Simulation summary

Within PBEsol ΔSCF on r²SCAN+rVV10 geometries, a Ti atom (in C9H21O3Ti; bonded to 3 O, and to O of the surface) of the adsorbed product of the step O-H* + Ti(OiPr)4 → O-Ti(OiPr)3* + iPrOH on Ge(100)-(2×1), with one OH and one H on each dimer, and every OH on the same side of the row (coverage 0.78 per nm²) (remark: not checked against measurements; the product may have lower forms; less sure, as electrons probably drifted into a level that the hole pulls down; less sure for a transition metal in a compound) is found to have a core-level Ti 2p3/2 binding-energy shift (relative to Ti bonded to 4 O in gaseous Ti(OiPr)4) of -0.80 eV. The O vacancy next to Si on the Y site in cubic yttrium sesquioxide (charge -1, C1 symmetry, atom: the defect's Si, with 2 O and 2 Y as neighbours) was studied in DFT (r2SCAN), where its largest wavenumber from the one-atom partial Hessian (rest of the lattice frozen) equals 478 cm-1, its ν̃_E (intermediate-stiffness axis, all other atoms fixed) equals 427 cm-1 and its lowest principal Einstein frequency of the atom with the rest of the lattice held fixed equals 297 cm-1.